First-principles data

According to PW6B95-D3(BJ)//ωB97X-D3(BJ), gaseous ReCl4 (remark: strong spin-orbit coupling is left out) has an energy of the doublet relative to the quartet of 12.8 kJ/mol.
At the ωB97M-V//ωB97X-D3(BJ) level, gaseous Co(NH2NH)Cl shows an energy of the doublet relative to the quartet of 39.9 kJ/mol.